Calculated properties

r2SCAN+rVV10 run on Sc2GeSi2 (P4/mbm, tetragonal) (remark: doubtful) finished: density of states within about 0.2 eV of the Fermi energy = 0.392 states/eV per atom
rev-vdW-DF2 run on AlIn2PAs2 (Cm, monoclinic) finished: hole eff. mass (directional harmonic avg.) = 0.092 mₑ
MACE-MPA-0 (machine-learned potential) run on GaInAu2S4 (I-4, tetragonal), using the Ag2InGaS4 cell parameters (remark: without LO-TO splitting) finished: highest-frequency Γ mode without LO–TO splitting = 287 cm^-1
HSE06 run on RhLa (P21/m, monoclinic) finished: volume per atom = 23.5 Å3/atom
PET-OMat-S (machine-learned potential) run on ZnCuCa4 (P4/mmm, tetragonal) finished: volume per atom = 29.4 Å3/atom
DSH run on Cd2Br5Cl (C2) finished: computed E_gap = 4.89 eV
rVV10 run on PtSeSO8 (Cm, monoclinic) (remark: doubtful: two programs disagree under rVV10) finished: hole eff. mass (directional harmonic avg.) = 4.046 mₑ
rMGGAC run on In2AgPS2 (I-4m2, tetragonal) finished: computed min. direct gap = 1.101 eV
GGA-PBEsol run on V2Hf3CN4 (P3m1, trigonal), using the Nb3V2CN4 cell parameters (remark: doubtful) finished: total magnetic moment per atom = 0.05 μB/atom
r²SCAN run on ZrBaSb2O8 (P-3m1, trigonal) finished: CBM effective mass = 0.49 mₑ
rVV10 run on YFI2 (P63/mmc) finished: volume per atom = 28.3 Å3/atom
GGA-PBEsol run on Ca4O3F2 (C2/m, monoclinic) (remark: without LO-TO splitting) finished: highest-frequency Γ mode without LO–TO splitting = 466 cm^-1
GGA-PBEsol run on Na6Al2As3P (Cm) finished: ΔEf = -0.50 eV per atom
vdW-DF3-opt1 run on L12 TiAl3 (Pm-3m) finished: volume per atom = 15.4 Å3/atom
DD-r2SCANH run on Zn2CdMg2Se5 (R3m, rhombohedral), ε_biax = +0.5% in the (0001) plane finished: computed E_gap = 2.76 eV
MACE-MPA-0 (machine-learned potential) run on ordered In0.5Ga0.5N (Cm, monoclinic) finished: volume per atom = 13.8 Å3/atom